| Formula | Symmetry | System | Method | Result |
|---|---|---|---|---|
| magnesium cadmium mercury sulfide MgCdHgS3 | #44 | (010) slab, 10.3 Å thin film | DFT-r2SCAN | ionization potential 6.06 eV |
| KMnVF6 | P312 | (11-20) surface, 5.5 Å film | r²SCAN+rVV10 | highest spin moment of any atom 4.164 Bohr magnetons |